| Crystal | Space group | System | Theory | Remark | Result |
|---|---|---|---|---|---|
| HfGa5 | Cmmm | - | PET-MAD-S 1.6 (machine-learned potential) | - | cell volume per atom 17 Å^3/atom |
| CsPbCl3 | Pm-3m | on the lattice of CsYbCl3 | SevenNet-0 (machine-learned potential) | without LO-TO splitting | highest optical phonon frequency at Γ 216 cm-1 |
| V2Pd8NiRu | C2/m | +2.4% axial strain along [010] at fixed cross-section | r²SCAN | - | near-Fermi-level density of states (DOS, window half-width ≈ 0.4 eV) 1.094 states/eV per atom; total energy per atom referenced to zero strain 7.480 meV/atom; uniaxial stress σ (positive in tension) 6.768 GPa |
| ZrGa2Al | P4/mmm | - | PET-MAD-S 1.6 (machine-learned potential) | without LO-TO splitting | highest optical phonon frequency at Γ 291 cm-1 |
| Rh2AgGe | P4/mmm | - | PET-OMat-S (machine-learned potential) | - | elastic stiffness constant C44 80.35 GPa; Poisson's ratio (Hill) 0.379; polycrystalline longitudinal sound velocity 4.663 km/s; transverse acoustic velocity vT in polycrystalline form 2.060 km/s; Debye temperature derived from elastic moduli 280.6 K |
| NaPt2Se3 | R-3m | - | r2SCAN+SOC | - | theoretical electronic band gap 0.8 eV |
| ZrTa2C2 | Immm | - | r2SCAN+SOC | - | near-Fermi-level density of states (DOS, window half-width ≈ 0.2 eV) 0.296 states/eV per atom |
| CsNaS | P63/mmc | - | HSE06 | - | theoretical lowest direct bandgap 3.139 eV |
| AlB4Sb5 | R3m | - | PBEsol | - | frequency of the lowest Γ-point optical mode (negative values denote imaginary frequencies) 40.93 cm-1 |
| GdAgO | P4/nmm | - | SOGGA | - | E_form -2.0 eV/atom |
| InAl2P3 | I-4m2 | - | LDA | - | cell volume per atom 22 Å^3/atom |
| BaSrNb2O6 | Fm-3m | - | LDA | - | cell volume per atom 13 Å^3/atom |
| Zn2InAl3O8 | R-3m | - | GW (G₀W₀@HSE06) | - | theoretical electronic band gap 5.5 eV |
| GeSb2Se2Te2 | R-3m | - | r²SCAN | - | near-Fermi-level density of states (DOS, window half-width ≈ 0.2 eV) 0.108 states/eV per atom |
| Cu2STe | P-4m2 | - | r²SCAN | - | room-temperature resistivity 22 uOhm cm |
| CsBeBr3 | C2/m | - | HSE06 | - | theoretical electronic band gap 6.0 eV |